Calculated properties

Q: What does DFT-r2SCAN give for La2GaGe2 (Cmcm)?
A: The D$_{calc}$ is 6.55 g cm⁻³, the energy above the convex hull of competing phases is 9 meV atom⁻¹, the atomization energy per atom is 4.57 eV per atom and the electronic density of states at the Fermi level N(E$_F$) is 0.36 per eV per atom.

Q: What does DFT-r2SCAN give for LiMnAlAs$_2$ (P$\bar{4}$m2)?
A: The D$_{calc}$ is 3.74 g cm⁻³ and the atomization energy per atom is 3.43 eV per atom.

Task: estimate the DFT-r2SCAN result for Pa$_3$Mn$_2$ (P$\bar{1}$).
Answer: D$_{calc}$ 13.37 g cm⁻³, atomization energy per atom 4.98 eV per atom and electronic density of states at the Fermi level N(E$_F$) 1.062 per eV per atom

Task: estimate the DFT-r2SCAN result for tetragonal CsAuI3 (I4/mmm).
Answer: D$_{calc}$ 5.51 g cm⁻³, energy above the convex hull of competing phases -48 meV atom⁻¹ and atomization energy per atom 2.42 eV per atom

Q: What does DFT-PBE give for Ta$_3$B$_8$ (P6/mmm)?
A: The D$_{calc}$ is 9.83 g cm⁻³, the energy above the convex hull of competing phases is -4 meV atom⁻¹, the atomization energy per atom is 7.31 eV per atom and the electronic density of states at the Fermi level N(E$_F$) is 0.25 per eV per atom.

Task: estimate the DFT-r2SCAN result for BaMnSbP (P4/nmm).
Answer: D$_{calc}$ 5.33 g cm⁻³, energy above the convex hull of competing phases 54 meV atom⁻¹, atomization energy per atom 3.74 eV per atom and electronic density of states at the Fermi level N(E$_F$) 0.06 per eV per atom

Task: estimate the DFT-PBE result for K$_2$CoS$_2$ (Ibam).
Answer: D$_{calc}$ 2.58 g cm⁻³, energy above the convex hull of competing phases 39 meV atom⁻¹ and atomization energy per atom 3.39 eV per atom

Q: What does DFT-r2SCAN give for Na$_2$(N$_3$)I (P2$_1$/c)?
A: The D$_{calc}$ is 2.86 g cm⁻³, the energy above the convex hull of competing phases is 26 meV atom⁻¹ and the atomization energy per atom is 3.52 eV per atom.

Q: What does DFT-r2SCAN give for Fe$_2$InCrS$_6$ (C2/c)?
A: The D$_{calc}$ is 3.94 g cm⁻³, the energy above the convex hull of competing phases is 102 meV atom⁻¹ and the atomization energy per atom is 3.92 eV per atom.

Task: estimate the r2SCAN+D4 result for ordered GeTe$_{0.5}$Se$_{0.5}$ (P6$_3$mc).
Answer: D$_{calc}$ 5.55 g cm⁻³

Task: estimate the r2SCAN+rVV10 result for K2Mn4As3F (I-4m2).
Answer: D$_{calc}$ 4.08 g cm⁻³, energy above the convex hull of competing phases 36 meV atom⁻¹ and atomization energy per atom 3.57 eV per atom

Q: What does DFT-r2SCAN give for Th$_4$ZnAl$_3$ (Pm)?
A: The D$_{calc}$ is 8.46 g cm⁻³ and the atomization energy per atom is 4.81 eV per atom.